First-principles data

crystal, space group, system, method, remark, result
polar orthorhombic HfO2, Pca21, "C_O-Sc_Hf complex, charge +3, at a 3-fold site of O, C1 symmetry, local vibrational mode: the 3rd highest of 3", HSE06 at r2SCAN's lattice, "its lab check passed, but had no case like this; may lie within the host's longitudinal optical band", vibrational frequency in the harmonic approximation 843 1/cm
α-cristobalite SiO2(101) with 4.9 single silanols per nm², -, "band of the rock of CH3 bonded to Si (mixed with the antisymmetric Si-C stretch of CH3 bonded to Si; the 2nd highest in wavenumber of 3 such; 2 modes per cell) at the reacting site before the step O-SiMe3* + BCl3 → O-BCl2* + SiMe3Cl (earlier: SiMe3(NMe2) binds at O-H and loses NMe2 as HNMe2), 1.6 nm² cell", r2SCAN+rVV10, such values missed their lab check in r2SCAN+rVV10, harmonic band position averaged over modes with intensities as weights 763 1/cm; harmonic frequency with H replaced by D 621 1/cm
Si(110) with adsorbed H covering the rest of the surface, -, "band of the bend of SiH bonded to three Si (4 modes per cell) at the reacting site after the step Ga(CH3)3(g) → Ga(CH3)2* + CH3* (at two bonded surface atoms (bare Si and bare Si)), lateral cell size 1.3 nm²", rev-vdW-DF2, the product may have lower forms, harmonic band position averaged over modes with intensities as weights 603 1/cm
amorphous InGaZnO4 with 6.9 OH per nm², -, "band of the Ga-O stretch of O bonded to two Ga and In (mixed with the In-O stretch of O bonded to two Ga and In; one mode per cell) at the reacting site after the step O-GaMe2* + H2O → O-GaMe(OH)* + CH4 (earlier: GaMe3 binds at O-H and loses Me as CH4), 1.2 nm² cell", PBEsol, "such values missed their lab check in r2SCAN+rVV10; one small patch, and a learned potential made the glass; the product may have lower forms", vibrational frequency in the harmonic approximation 627 1/cm
clean (110) surface of molybdenum, -, "gain peak (mostly the antisymmetric deformation of CH3 bonded to three Mo) in the infrared difference spectrum (after less before, reacting groups only, field normal to the surface, 20 cm-1 line width) of the step AlMe3 → AlMe2* + Me*, lateral cell size 1.1 nm²", r2SCAN+rVV10, such values missed their lab check in r2SCAN+rVV10; the product may have lower forms, vibrational frequency in the harmonic approximation 1307 1/cm
bare Ru(0001), -, "band of the antisymmetric deformation of CH3 bonded to three Ru (2 modes per cell) at the reacting site after the step OMe* → O* + CH3* (earlier: OMe is adsorbed alone), 1.0 nm² cell", r2SCAN+rVV10, such values missed their lab check in r2SCAN+rVV10; the product may have lower forms, harmonic band position averaged over modes with intensities as weights 1320 1/cm; harmonic frequency with H replaced by D 958 1/cm
(10-10) surface of β-Si3N4 bearing 4.5 NH2 and 4.5 NH per square nanometer, -, "band of the Si-N stretch of NH bonded to Hf and Si (mixed with the Si-N stretch of NH2 bonded to Si; one mode per cell) at the reacting site after the step N-H* + HfCl4 → N-HfCl3* + HCl, lateral cell size 1.3 nm²", rev-vdW-DF2, such values missed their lab check in r2SCAN+rVV10; the product may have lower forms, vibrational frequency in the harmonic approximation 862 1/cm